Simulation summary

## F_i in a-In-Ga-Zn-O (In:Ga:Zn = 4:1:1), site where it relaxes to a fluoride ion in charge state -1, F coordinated to two In atoms at 2.19 and 2.25 Å, EF at the CBM, relative to ½F₂
DFT-r2SCAN results
remark: a learned potential made the glass; not checked against measurements; one site in one model; includes a lasting rearrangement of the glass
formation energy (charge -1): -2.79 eV

## the aqueous conversion of [AlF3(OH)]⁻ (tetrahedral, singlet) to [AlF3(OH)(H2O)]⁻ (trigonal bipyramidal, singlet), balanced by liquid water
ωB97M-V/SMD//B3LYP-D4 with no outer waters results
remark: not checked against measurements
standard Gibbs energy change at 25 °C: 25.3 kJ/mol

## gas-phase reaction InBr3(PH3) → InBr3 + PH3
ωB97M(2)//PBE0-D3(BJ) results
remark: this method missed its lab check
bond dissociation enthalpy at 298 K: 62.5 kJ/mol

## gas-phase protolysis MoH2Cp2 + HCOOH → MoH(HCOO)Cp2 + H2
PBE0-D3(BJ)//ωB97X-D3(BJ) results
remark: the same calculation in ωB97M-V missed its lab check on transition metals' reaction enthalpies
reaction enthalpy at 298 K: -7.0 kJ/mol

## gas-phase dissociative ionization e⁻ + GeH2(PMe3) → GeH(PMe3) + H⁺ + 2 e⁻
CCSD(T)//ωB97X-D3(BJ) results
remark: not checked against measurements
thermochemical threshold energy at 0 K: 16.57 eV

## breakup of free CH₂FI⁻ (a cluster of weakly interacting fragments) into the CHFI⁻ anion and neutral H
ωB97M-V//ωB97X-D3(BJ) results
remark: not checked against measurements
dissociation energy at 0 K: 3.60 eV

## the aqueous conversion of [FeF2(H2O)4] (octahedral, quintet) to [FeF2(H2O)3] (square pyramidal, quintet), balanced by liquid water
LC-ωPBE-D3(BJ)/SMD//B3LYP-D4 with no outer waters results
remark: not checked against measurements
standard Gibbs energy change at 25 °C: -3.6 kJ/mol

## clean (0001) surface of ruthenium, C atom (in C14H16Ru; bonded to H, 2 C and Ru; one of 5 alike) of reacted Ru(EtCp)2 (split into C14H16Ru (on Ru) and 2 × H (on Ru)), coverage = 0.99/nm2
PBEsol ΔSCF on r2SCAN+rVV10 geometries results
remark: its lab check passed, but had no case like this; other products may be lower
core-level C 1s binding energy (from the Fermi level, calibrated to one measured line): 284.41 eV